Calculated properties

Formula	Symmetry	System	Method	Result
tetragonal BaSc₂Y	P4/mmm, no. 123	-	HSE06 hybrid DFT	DOS near EF (about ±0.2 eV) 1.476 states/eV per atom; avg. Fermi velocity vF 1.981 10⁵ m/s
tetragonal MgSc₃Mn₂	P4/mmm, no. 123	in the unit cell of MgSc₃Ru₂	HSE06 hybrid DFT	DOS near EF (about ±0.2 eV) 0.640 states/eV per atom; spin polarization near the Fermi level -18.46 %; highest spin magnetic moment among all atomic sites 4.154 μ_B
cubic TiNb	Fd3̄m, no. 227	-	DFT (PBEsol)	DOS near EF (about ±0.2 eV) 1.938 states/eV per atom; avg. Fermi velocity vF 3.378 10⁵ m/s
rhombohedral NaMoCl₆	R3̄, no. 148	-	DFT (PBEsol)	DOS near EF (about ±0.2 eV) 0.674 states/eV per atom; spin polarization near the Fermi level 99.42 %; Voigt–Reuss–Hill shear modulus 5.92 GPa; Hill Young's modulus EH 15.39 GPa; elastic tensor component C11 21.19 GPa; elastic tensor component C12 7.89 GPa
orthorhombic BaAgAl₂Si	Imm2, no. 44	in the unit cell of BaMgAl₂Si	DFT-LDA	DOS near EF (about ±0.2 eV) 0.322 states/eV per atom
tetragonal ScRhPt₂	P4/mmm, no. 123	uniaxial strain ∥ [100]: +2%	r2SCAN meta-GGA	DOS near EF (about ±0.2 eV) 0.816 states/eV per atom; avg. Fermi velocity vF 4.374 10⁵ m/s; strain energy 4.039 meV per atom; tension-positive uniaxial stress 4.239 GPa
rhombohedral Ti₃Te₅Se	R3, no. 146	-	vdW-DF-cx	DOS near EF (about ±0.2 eV) 0.475 states/eV per atom
LiO8	C2	-2.4% biaxial strain in the (001) plane, other dimensions held	AM05	DOS near EF (about ±0.2 eV) 0.252 states/eV per atom
orthorhombic LaZn₃	Pmmn, no. 59	-	vdW-DF-C09	DOS near EF (about ±0.2 eV) 0.713 states/eV per atom
orthorhombic Hf₃CO₂	Immm, no. 71	-	DFT (PBEsol)	DOS near EF (about ±0.2 eV) 0.318 states/eV per atom
CoCuSn8	C222	on the lattice of CuPtSn8	DFT-LDA	DOS near EF (about ±0.2 eV) 0.390 states/eV per atom
Ta6CN2	P-31m	-	r2SCAN+SOC	DOS near EF (about ±0.2 eV) 0.307 states/eV per atom
hexagonal YCo₃B₂	P6/mmm, no. 191	-	HSEsol	DOS near EF (about ±0.2 eV) 0.301 states/eV per atom
tetragonal ordered TaVGe₀.₅Si₀.₅	P4mm, no. 99	-	DFT (PBEsol)	DOS near EF (about ±0.2 eV) 0.539 states/eV per atom
tetragonal RhZr₂	I4/mcm, no. 140	-	MS-B86bl	DOS near EF (about ±0.2 eV) 1.311 states/eV per atom
hexagonal Cr₃N	P6₃22, no. 182	-	DFT-LDA	DOS near EF (about ±0.2 eV) 0.939 states/eV per atom
tetragonal LaRhNiP₂	I4̄m2, no. 119	-	DFT (PBEsol)	DOS near EF (about ±0.2 eV) 0.765 states/eV per atom; Voigt–Reuss–Hill shear modulus 66.97 GPa; Hill Young's modulus EH 173.9 GPa; elastic tensor component C11 243.8 GPa; elastic tensor component C12 90.39 GPa; elastic tensor component C13 106.4 GPa
cubic Hf₂RuCu	Fm3̄m, no. 225	uniaxial strain ∥ [110]: -0.8%	optB88-vdW	DOS near EF (about ±0.2 eV) 0.757 states/eV per atom; avg. Fermi velocity vF 3.744 10⁵ m/s
tetragonal AlZn	I4₁/amd, no. 141	-	HSE06 hybrid DFT	DOS near EF (about ±0.2 eV) 0.271 states/eV per atom; avg. Fermi velocity vF 16.78 10⁵ m/s
orthorhombic Mg₂RuCd	Imm2, no. 44	-	DFT (PBEsol)	DOS near EF (about ±0.2 eV) 0.526 states/eV per atom; avg. Fermi velocity vF 4.284 10⁵ m/s; Voigt–Reuss–Hill shear modulus 36.77 GPa; Hill Young's modulus EH 96.93 GPa; directionally averaged bare plasma frequency 4.250 eV; ρ0λ averaged over transport directions 13.59 10⁻¹⁶ Ω m²
trigonal Ni₃AuSn₂	P3̄m1, no. 164	-	HSE06 hybrid DFT	DOS near EF (about ±0.2 eV) 0.278 states/eV per atom
hexagonal Nb₄AlC₂As	P6̄m2, no. 187	-	HISS+SOC	DOS near EF (about ±0.2 eV) 0.296 states/eV per atom
hexagonal HfCuGe	P6̄m2, no. 187	in the unit cell of HfCuSn	r2SCAN meta-GGA	DOS near EF (about ±0.2 eV) 0.416 states/eV per atom; directionally averaged bare plasma frequency 2.340 eV; unscreened plasma energy in the basal plane 2.287 eV; bare c-axis plasma frequency ωp,c 2.442 eV; ρ0λ averaged over transport directions 29.61 10⁻¹⁶ Ω m²; ρλ figure of merit for basal-plane transport 31.10 10⁻¹⁶ Ω m²
orthorhombic TaRh₂Zn	Pmmm, no. 47	-	r2SCAN+SOC	DOS near EF (about ±0.2 eV) 0.512 states/eV per atom; avg. Fermi velocity vF 4.523 10⁵ m/s
tetragonal SrAuZn₂Ga	I4mm, no. 107	-	HSE06 hybrid DFT	DOS near EF (about ±0.2 eV) 0.416 states/eV per atom
Hf2TiNbN4	P2/m	-	optB86b-vdW	DOS near EF (about ±0.2 eV) 0.392 states/eV per atom
cubic CoSn₂	Fm3̄m, no. 225	+1% biaxial (001) strain at constant perpendicular cell length	r2SCAN meta-GGA	DOS near EF (about ±0.2 eV) 0.573 states/eV per atom; avg. Fermi velocity vF 5.762 10⁵ m/s; strain energy 2.812 meV per atom; direction-averaged in-plane stress σip (positive for tension) 2.297 GPa
orthorhombic Y₂RuP	Amm2, no. 38	-	DFT (PBEsol)	DOS near EF (about ±0.2 eV) 0.540 states/eV per atom; avg. Fermi velocity vF 3.332 10⁵ m/s; Voigt–Reuss–Hill shear modulus 46.27 GPa; Hill Young's modulus EH 120.9 GPa; directionally averaged bare plasma frequency 2.973 eV; ρ0λ averaged over transport directions 21.75 10⁻¹⁶ Ω m²
cubic CaAg₂La	Fm3̄m, no. 225	in the unit cell of CaMg₂La	HSE06 hybrid DFT	DOS near EF (about ±0.2 eV) 0.844 states/eV per atom; avg. Fermi velocity vF 4.808 10⁵ m/s
trigonal ZrPt₂Se₃Te₃	P3m1, no. 156	-	HSE06+D3(BJ)	DOS near EF (about ±0.2 eV) 0.154 states/eV per atom
rhombohedral La₂PtAl₃	R3̄m, no. 166	-	BEEF-vdW	DOS near EF (about ±0.2 eV) 0.569 states/eV per atom
VMo2	P-3m1	-	LDA+SOC	DOS near EF (about ±0.2 eV) 0.580 states/eV per atom; avg. Fermi velocity vF 6.218 10⁵ m/s